DFT results

crystal  space group  theory  V/N [Å3/atom]
Ba4MnZn3Ge4  I-42m  HSEsol  25.8
PbAl2SnO6  Amm2  BLYP  12.4